Calculated properties

We ran PET-OMAD-S (machine-learned potential) on NaInSe2 (R-3m) and found that its G_VRH is 22.99 GPa, its polycrystalline Young's modulus (Hill) is 58.03 GPa, its elastic stiffness coefficient c11 is 81.35 GPa, its elastic stiffness coefficient c12 is 30.30 GPa, its elastic stiffness coefficient c13 is 23.66 GPa and its elastic stiffness coefficient c33 is 55.81 GPa. When Ag3Rh (P-6m2) (on the lattice of Ru3Rh) is calculated with PBE, the density of states within about 0.2 eV of the Fermi energy is 0.655 states/eV per atom and the Fermi velocity averaged over the Fermi surface is 4.784 10⁵ m/s.